First-principles data

At the PBEsol on r²SCAN+rVV10 geometries level, a freestanding (001)-oriented ZrO₂ thin film 8 cation layers thick, cut from the ferroelectric orthorhombic Pca2_1 phase (spontaneous polarization along c, positive termination takes up 1 OH⁻ and negative termination 1 H⁺, both per 27 Å²) (remark: not checked against measurements; sensitive to the arrangement of H) shows a vacuum level at the polarization's positive face minus that at its negative face of 0.12 eV.
According to r²SCAN+rVV10, a freestanding (001)-oriented HfO₂ thin film 6 cation layers thick, cut from the ferroelectric orthorhombic Pca2_1 phase (polar axis c, in-plane lattice relaxed, with areas as cut, with 1 × (OH⁻ added on the positive face and H⁺ added on the negative face) per 26 Å² cell) (remark: not checked against measurements; sensitive to the arrangement of H) has a vacuum level at the polarization's positive face minus that at its negative face of 0.11 eV.
At the PBEsol on r²SCAN+rVV10 geometries level, a free-standing (111) film of 5 cation layers cut from polar orthorhombic (Pca21) Hf0.5Zr0.5O2 (polar axis c, Hf and Zr in alternate planes, with 2 × (O replaced by NH) on each face per 45 Å² cell) (remark: not checked against measurements; sensitive to the arrangement of H) shows a vacuum level at the polarization's positive face minus that at its negative face of -1.37 eV.